ωB97M-V/SMD//B3LYP-D4 predicts that the first transition state in the aqueous cleavage of the Si-H bond of Si(SiH3)F2-H (a cluster model of silicon) by HF with H3O⁺ (3 further explicit waters, etchant at 1 mol/L, its parts already together, associative path; at this point: Si-F forms and H transfer) has a Wiberg bond order between the central Si and the leaving H of 0.88, an IAO atomic charge at the Si centre of 1.32 e, an IAO partial charge of the leaving hydrogen atom of -0.19 e and a Wiberg bond order of the Si–F bond being formed of 0.17. ωB97M-V/SMD//B3LYP-D4 gives the intermediate in the aqueous cleavage of the Si-H bond of SiH2(CH3)-H (a cluster model of hydrogen-rich SiC or SiCO) by F⁻ (3 further explicit waters, etchant at 1 mol/L, associative path; at this point: adduct) a Wiberg bond order between the central Si and the leaving H of 0.76, an IAO atomic charge at the Si centre of 0.89 e, an IAO partial charge of the leaving hydrogen atom of -0.31 e and a Wiberg index of the Si–F bond just formed of 0.27. ωB97M-V/SMD//B3LYP-D4 gives the transition state in the aqueous cleavage of the Si-H bond of Si(GeH3)3-H (a cluster model of SiGe) by acid hydrolysis with H3O⁺ (3 further explicit waters, etchant at 1 mol/L, direct path with no adduct; at this point: Si-O forms, Si-H breaks and 3 H transfers) a Wiberg bond order between the central Si and the leaving H of 0.38, an IAO atomic charge at the Si centre of 0.34 e, an IAO partial charge of the leaving hydrogen atom of -0.19 e and a Wiberg bond order of the Si–O bond being formed of 0.31. ωB97M-V/SMD//B3LYP-D4 gives the second transition state in the aqueous oxidation of the Si-H bond of SiH2(GeH3)-H (a cluster model of SiGe) by peracetic acid with HF (3 further explicit waters, etchant at 1 mol/L, its parts already together, multistep oxidation; at this point: H-O forms, Si-H breaks and O-O breaks) a Wiberg bond order between the central Si and the leaving H of 0.67, an IAO atomic charge at the Si centre of 0.72 e and an IAO partial charge of the leaving hydrogen atom of -0.14 e. ωB97M-V/SMD//B3LYP-D4 predicts that the second transition state in the aqueous cleavage of the Si-H bond of Si(SiH3)3-H (a cluster model of silicon) by HF (6 further explicit waters, etchant at 1 mol/L, associative path; at this point: Si-H breaks and H transfer) has a Wiberg bond order between the central Si and the leaving H of 0.27, an IAO atomic charge at the Si centre of 0.46 e and an IAO partial charge of the leaving hydrogen atom of -0.30 e. ωB97M-V/SMD//B3LYP-D4 predicts that the third transition state in the aqueous oxidation of the Si-H bond of Si(SiH3)(SnH3)(OH)-H (a cluster model of SiGeSn) by peracetic acid (3 further explicit waters, etchant at 1 mol/L, multistep oxidation; at this point: H-O forms, Si-H breaks, O-O breaks and 3 H transfers) has a Wiberg bond order between the central Si and the leaving H of 0.58, an IAO atomic charge at the Si centre of 0.74 e and an IAO partial charge of the leaving hydrogen atom of -0.15 e. ωB97M-V/SMD//B3LYP-D4 gives the second transition state in the aqueous cleavage of the Si-H bond of Si-H on the dimer of a nine-atom cage cut from Si(100) and capped with H (a cluster model of silicon) by HF2⁻ with NH4⁺ (3 further explicit waters, etchant at 1 mol/L, its parts already together, associative path; at this point: Si-H breaks and H transfer) a Wiberg bond order between the central Si and the leaving H of 0.35, an IAO atomic charge at the Si centre of 0.55 e and an IAO partial charge of the leaving hydrogen atom of -0.29 e.